At the hybrid DFT (HSE06) level, F3 Na1 O1 Sn1 (#62) shows a cell volume per atom of 14 Å³/atom.
At the DFT (r2SCAN) level, B1 Ga1 O4 Zn1 (#62) shows a cell volume per atom of 9 Å³/atom.
According to DFT (r2SCAN), Hf3PtSb7 (Pnma) has a cell volume per atom of 23 Å³/atom.
According to r2SCAN+U, O12 Re1 Ti5 (#2) has a cell volume per atom of 11 Å³/atom.
According to DFT (r2SCAN), Ag1 Hg2 Zr3 (#65) has a cell volume per atom of 21 Å³/atom.
According to DFT (r2SCAN), Cs1 Cu1 Hf1 Se3 (#63) has a cell volume per atom of 27 Å³/atom.
According to r2SCANh, Ba31 K1 N32 P1 Ti7 (#1) has a cell volume per atom of 21 Å³/atom.
At the r2SCAN+rVV10 level, AgCuZnGeO4 (I-4) shows a cell volume per atom of 13 Å³/atom.
At the DFT (r2SCAN) level, ScRhGe (P-62m) shows a cell volume per atom of 16 Å³/atom.
According to r2SCAN+rVV10, Cu3 Ge5 P6 (#217) has a cell volume per atom of 18 Å³/atom.
At the SCAN level, Pb2GeO6 (Pbcn) shows a cell volume per atom of 12 Å³/atom.
At the r2SCAN+rVV10 level, In4 S1 Se3 Sn1 (#205) shows a cell volume per atom of 28 Å³/atom.